First-principles data

According to ωB97M-V/SMD//B3LYP-D4, the first transition state in the aqueous cleavage of the Ta-O bond of TaO(OH)2-OTaO(OH)2 (a cluster model of Ta2O5) by HF (no further explicit waters, etchant at 1 mol/L, a path on which the metal first binds the new group; at this point: Ta-F forms and H transfer) has a Ta(central)–O(leaving) Wiberg index of 0.78, an IAO partial charge of the central Ta of 1.98 e, a charge of the departing O atom in the intrinsic atomic orbital basis of -0.82 e and a Wiberg bond order of the Ta–F bond being formed of 0.10.